First-principles data

formula, system, theory, remark, "core-level Hf 4f7/2 binding energy (from the vacuum level of the adsorbate-free surface, calibrated to one measured line) [eV]"
"hydroxylated monoclinic HfO2(-111), with 2.3 terminal OH and 2.3 bridging OH per nm²", "Hf atom (in Br3Hf; bonded to 3 Br, and to 3 O of the surface) of the adsorbed product of the step O-H* + HfBr4 → O-HfBr3* + HBr, coverage 0.76 per nm²", HSE06 ΔSCF on r2SCAN+rVV10 geometries, "its lab check passed, but had no case like this; its calibration, in a metal, may not carry over; the product may have lower forms; less sure for a transition metal in a compound", 21.86